formula  system  functional  remark  result
Ru(0001) (clean surface)  reaction C8H20NSi* + H2O → SiMe2(nBu)(NMe2) + OH* at a full inhibitor layer of butyl(dimethylamino)dimethylsilane (bound by SiMe2(nBu)(NMe2) → SiC8H20N* + ½ H2; 1.9 per nm²), cell footprint 1.57 nm²  r²SCAN+rVV10  -  QTAIM charge of the reacting C atom at the transition state -1.16 e; QTAIM charge of the reacting N atom at the transition state -1.39 e; QTAIM charge of the reacting O atom at the transition state -1.14 e; QTAIM charge of the reacting H atom at the transition state 0.44 e
Pt(111) (clean surface)  reaction Hf(NMe2)4 → C8H23HfN4* + H* (by C-H scission; Hf(NMe2)4 = tetrakis(dimethylamido)hafnium) at a full inhibitor layer of acetic acid (bound by AcOH → C2H3O2* + ½ H2; 7.2 per nm²), cell footprint 1.67 nm²  r²SCAN+rVV10  an inhibitor lifts off the surface, over an unknown barrier; an unconfirmed saddle; includes a rearrangement of the surface; the inhibitors move aside, over an unknown barrier  QTAIM charge of the reacting C atom at the transition state 0.47 e; QTAIM charge of the reacting H atom at the transition state 0.03 e
Cu(111) (clean surface)  reaction Ru(EtCp)2 → C14H17Ru* + H* (by C-H scission; Ru(EtCp)2 = bis(ethylcyclopentadienyl)ruthenium) at a full inhibitor layer of butanoic acid (bound by nPrCOOH → C4H7O2* + ½ H2; 6.1 per nm²), less one molecule per cell,, cell footprint 1.48 nm²  r²SCAN+rVV10  an unconfirmed saddle; the inhibitors move aside, over an unknown barrier  QTAIM charge of the reacting C atom at the transition state -0.16 e; QTAIM charge of the reacting H atom at the transition state -0.14 e
Rh(111) (clean surface)  reaction Ru(tmm)(CO)3 → C7H5O3Ru* + H* (by C-H scission; Ru(tmm)(CO)3 = tricarbonyl(trimethylenemethane)ruthenium), cell footprint 0.99 nm²  r²SCAN+rVV10  other bonds change too; r2SCAN+rVV10's magnetism here may be an artefact  QTAIM charge of the reacting C atom at the transition state -0.22 e; QTAIM charge of the reacting H atom at the transition state 0.01 e